| Compound | Space group | Method | a [Å] | b-axis lattice constant [Å] | Lattice parameter c [Å] | Calculated density [g/cm3] | avg. NN distance rNN [Å] | Minimum atomic pair distance r_min [Å] |
|---|---|---|---|---|---|---|---|---|
| CSi2 | Imma | GGA-PBEsol | 2.581 | 11.66 | 4.836 | 3.111 | 1.818 | 1.543 |